Calculated properties

CaLaRhCu (Amm2) by r²SCAN → energy of formation -0.43 eV/atom
TlTbTe2 (R-3m) by HSE (remark: 4f levels left out) → calculated least direct gap 1.89 eV, calculated band gap with spin-orbit coupling 0.82 eV, calculated least direct gap with spin-orbit coupling 1.70 eV